Calculated properties

| formula | symmetry | case | method | G0W0 quasiparticle weight at the Fermi level (r2SCAN starting point) | G0W0 band narrowing at the Fermi level (r2SCAN starting point) [%] | width of the occupied bands in r²SCAN-based single-shot GW [eV] |
|---|---|---|---|---|---|---|
| ZrTa2N | I4/mmm | start: r²SCAN | G₀W₀@r²SCAN | 0.72 | 2 | 6.93 |
| In5Te6 | R-3m | start: r²SCAN | G₀W₀@r²SCAN | 0.738 | -2 | 7.10 |
| Ta2WOs | Fm-3m | start: r²SCAN | G₀W₀@r²SCAN | 0.74 | -1 | 9.30 |
| beta-TiCu3 | - | start: r²SCAN | G₀W₀@r²SCAN | 0.63 | 0.00 | 9.25 |